Calculated properties

MoSSe bilayer undergoing AbA BcB → AbA CaC interlayer sliding, layers S-Mo-Se (lower) and Se-Mo-S (upper) counted from the bottom (biaxial strain ε = -4%, site order: bottom to top, uppercase = anion) was studied in HSE06-D3(BJ) on r²SCAN+rVV10 geometries (remark: not checked against measurements), where its change in the electrostatic potential rise from the vacuum below to the vacuum above equals 42.7 mV and its out-of-plane 2D switchable polarisation (magnitude of ΔPz/2) equals 0.189 pC/m.

Within optB88-vdW//rev-vdW-DF2, the reaction Ru(acac)2(CO)2* → Ru(acac)2(CO)* + CO* on Al-terminated RuAl(100) precovered with 11.2 H per nm² (1.61 nm² cell, acac: acetylacetonate) (remark: the same calculation in rev-vdW-DF2 missed its lab check on clean surfaces' barriers; any barrier to entering the layer is left out) is found to have a saddle-point energy with respect to the gaseous reactant of -4.45 eV.

Within r²SCAN, interstitial Nb (Nbᵢ) in TiAlN₂ [I4₁/amd, #141] (ordered alloy) (remark: not checked against measurements; it pushes an atom of Al off its site) is found to have a heat of solution of Nb from bulk niobium of 8.98 eV.

Within r²SCAN, a Zn atom (bonded to 4 O; 3.71 Å from the defect) at an O vacancy holding one H (charge -1; as H on metal; the missing O was bonded to 2 Ga and 1 Zn; nearest metals Ga at 1.4 Å, Ga at 1.6 Å, Zn at 1.7 Å, Zn at 3.2 Å and Zn at 3.3 Å) in amorphous Ga-Zn-O with Ga:Zn = 1:5 (remark: not checked against measurements; a learned potential made the glass; it may ionize in a larger cell; metals trap two of the electrons, and in HSE06 such forms are almost never as stable as charge +1; without the cell's charged background, about 0.2 eV higher per unit of positive charge; with the core hole its sign may differ) is found to have a Zn 1s XPS binding energy shift (initial-state approximation) referenced to the mean of all Zn sites in the defect-free film of -0.33 eV and an initial-state Zn 1s core-level binding energy shift relative to the same atom in the defect-free structure of -0.08 eV.